an extra Au atom in amorphous Si3N4, Fermi level at mid-gap by PBEsol on r²SCAN geometries (remark: not checked against measurements; a learned potential made the glass; no lower charge was tried; the guest binds to a flaw of the glass in some cells) -> preferred charge state -1 e
amorphous SnO$_2$ with one added Zn atom, Fermi level at mid-gap by DD-PBE0 on r²SCAN geometries (remark: not checked against measurements; a learned potential made the glass) -> preferred charge state 2 e
carborundum [F$\bar{4}$3m, cubic], V_C at the C core of the 90° Shockley partial dislocation, Burgers vector 1/6⟨112⟩, line along ⟨110⟩, glide plane (111), core structure: glide set, with the double-period reconstruction, one defect per 12.3 Å of line by HSE06 on r²SCAN geometries (remark: not checked against measurements) -> ground-state charge of the core-segregated defect with E$_F$ at the middle of the band gap 0.00 e, lowest-formation-energy charge state in the bulk crystal, E$_F$ at midgap 2 e, (+1/0) transition level above the bulk valence band maximum for the defect at the dislocation core 0.75 eV, (+2/+1) transition level above the bulk valence band maximum for the defect in bulk material 1.75 eV, (+1/0) transition level above the bulk valence band maximum for the defect in bulk material 1.82 eV
amorphous ZnSnO$_3$ with one added Ir atom, Fermi level at mid-gap by HSE06 on r²SCAN geometries (remark: not checked against measurements; a learned potential made the glass) -> preferred charge state 3 e
an extra W atom in hydrogenated amorphous silicon nitride (SiN:H) with 20% H, Fermi level at mid-gap by DFT-r2SCAN (remark: not checked against measurements; the glass is a bond-switching model; no lower charge was tried) -> preferred charge state 0.00 e
gallium mononitride [P6$_3$mc, hexagonal], Ga-site Ca at an a-type TED, Burgers vector 1/3⟨11-20⟩, line along [0001], glide plane (1-100), core structure: 8 ring, one defect per 10.4 Å of line by HSE06 on r²SCAN geometries (remark: not checked against measurements) -> ground-state charge of the core-segregated defect with E$_F$ at the middle of the band gap -1 e, lowest-formation-energy charge state in the bulk crystal, E$_F$ at midgap -1 e, (0/-1) transition level above the bulk valence band maximum for the defect at the dislocation core 1.13 eV, (+1/0) transition level above the bulk valence band maximum for the defect in bulk material 0.03 eV, (0/-1) transition level above the bulk valence band maximum for the defect in bulk material 0.25 eV
aluminium nitride [P6$_3$mc, hexagonal], substitutional S on the N site at a perfect basal ⟨a⟩ screw dislocation, Burgers vector 1/3⟨11-20⟩, line along ⟨11-20⟩, core structure: shuffle set, in the middle of a six-membered ring, one defect per 12.4 Å of line by HSE06 on r²SCAN geometries (remark: not checked against measurements) -> ground-state charge of the core-segregated defect with E$_F$ at the middle of the band gap 1 e, lowest-formation-energy charge state in the bulk crystal, E$_F$ at midgap 1 e, (+1/-1) transition level above the bulk valence band maximum for the defect at the dislocation core 4.55 eV
amorphous LaAlO$_3$ with one added Ca atom, Fermi level at mid-gap by HSE06 on r²SCAN geometries (remark: not checked against measurements; a learned potential made the glass) -> preferred charge state 2 e
germanium [Fd$\bar{3}$m, cubic], substitutional S on the Ge site at the Lomer dislocation core, Burgers vector 1/2⟨110⟩, line along ⟨110⟩, glide plane (001), core structure: 5/7 ring, one defect per 16.1 Å of line by HSE06 on r²SCAN geometries (remark: not checked against measurements; an electronic state is unsure; the crystal between the cell's cores is strongly sheared) -> lowest-formation-energy charge state in the dislocation core, E$_F$ − E$_V$ = 12% of E$_g$ 2 e, most stable charge state in the bulk with the Fermi level 12% of the way up the gap 2 e, (+2/+1) transition level above the bulk valence band maximum for the defect in bulk material 0.33 eV, (+1/0) transition level above the bulk valence band maximum for the defect in bulk material 0.44 eV
additional Ag atom in F-doped silica glass (SiOF) with 7% F, Fermi level at mid-gap by DFT-r2SCAN (remark: not checked against measurements; the glass is a bond-switching model) -> preferred charge state 1 e
an extra Au atom in organosilicate glass (SiCOH) with one methyl group to each Si, Fermi level at mid-gap by HSE06 on r²SCAN geometries (remark: not checked against measurements; the glass is a bond-switching model) -> preferred charge state 0.00 e
indium monophosphide [F$\bar{4}$3m, cubic], Be substituting for In at the In-core Lomer edge dislocation, Burgers vector 1/2⟨110⟩, line along ⟨110⟩, glide plane (001), core structure: 5/7 ring, one defect per 16.7 Å of line by HSE06 on r²SCAN geometries (remark: not checked against measurements; the crystal between the cell's cores is strongly sheared) -> ground-state charge of the core-segregated defect with E$_F$ at the middle of the band gap 1 e, lowest-formation-energy charge state in the bulk crystal, E$_F$ at midgap -1 e
BAs [F-43m], Ge on B's site at the B core of the 30° Shockley partial, Burgers vector 1/6⟨112⟩, line along ⟨110⟩, glide plane (111), core structure: glide set, with its core atoms paired along the line, one defect per 13.5 Å of line by HSE06 on r²SCAN geometries (remark: not checked against measurements) -> ground-state charge of the core-segregated defect with E$_F$ at the middle of the band gap 1 e, lowest-formation-energy charge state in the bulk crystal, E$_F$ at midgap 1 e
an extra W atom in amorphous Si4O5N2, Fermi level at mid-gap by DD-PBE0 on r²SCAN geometries (remark: not checked against measurements; a learned potential made the glass; no lower charge was tried) -> preferred charge state 0.00 e
amorphous TeO$_2$ with one added Rh atom, Fermi level at mid-gap by DFT-r2SCAN (remark: not checked against measurements; a learned potential made the glass; no lower charge was tried) -> preferred charge state 1 e
an extra Ti atom in amorphous LaAlO3, Fermi level at mid-gap by r²SCAN+rVV10 on r²SCAN geometries (remark: not checked against measurements; a learned potential made the glass) -> preferred charge state 4 e
gallium monophosphide [F$\bar{4}$3m, cubic], Ga-site In in the core of the 30° Ga-core Shockley partial, Burgers vector 1/6⟨112⟩, line along ⟨110⟩, glide plane (111), core structure: glide set, with its core atoms paired along the line, one defect per 15.4 Å of line by HSE06 on r²SCAN geometries (remark: not checked against measurements) -> ground-state charge of the core-segregated defect with E$_F$ at the middle of the band gap 0.00 e, lowest-formation-energy charge state in the bulk crystal, E$_F$ at midgap 0.00 e
amorphous TiSi$_2$O$_6$ with one added Co atom, Fermi level at mid-gap by DFT-r2SCAN (remark: not checked against measurements; a learned potential made the glass) -> preferred charge state 2 e
zinc telluride [F$\bar{4}$3m, cubic], Na interstitial at the Te-core 30° Shockley partial dislocation, Burgers vector 1/6⟨112⟩, line along ⟨110⟩, glide plane (111), lowest core structure found, one defect per 17.3 Å of line by HSE06 on r²SCAN geometries (remark: not checked against measurements) -> ground-state charge of the core-segregated defect with E$_F$ at the middle of the band gap 1 e, lowest-formation-energy charge state in the bulk crystal, E$_F$ at midgap 1 e
amorphous Zr$_2$Al$_2$O$_7$ with one added Zn atom, Fermi level at mid-gap by DD-PBE0 on r²SCAN geometries (remark: not checked against measurements; a learned potential made the glass) -> preferred charge state 2 e